Computed values

At the PBEsol level, the (110) surface of Sc3CoCu2 (space group P4/mmm) (8.9 Å film) shows a total magnetic moment per atom of 0.00 Bohr magnetons per atom. According to rev-vdW-DF2, Sn$_3$GeSe$_4$S$_4$ (space group P1) has a computed E$_g$ of 1.13 eV. According to r²SCAN+D3(BJ), La2W2O9 (space group P-1) has a formation energy per atom of -3.05 eV/atom. When it is measured, the formation enthalpy is -3707 kJ/mol. According to r²SCAN+rVV10, the (010) surface plane of Pd$_6$Ag$_5$Bi (space group Cmmm) (6.2 Å slab) has a work function φ of 4.82 eV.